Calculated properties

PBE gives Ta3Nb2Ru5 (P2/m) a shortest bond length from Nb to its first coordination sphere of 2.661 Å and a maximum distance from Nb to its first-shell neighbors of 3.081 Å.